DFT results

1. tetragonal V8Re intermetallic (No. 139): MACE-MPA-0 (machine-learned potential) volume 13.6 Å³/atom
2. tetragonal Au3VO4 (gold vanadium oxide) (No. 121): SCAN+rVV10 (remark: doubtful: it includes the strain energy of another functional's geometry) formation energy -0.66 eV/atom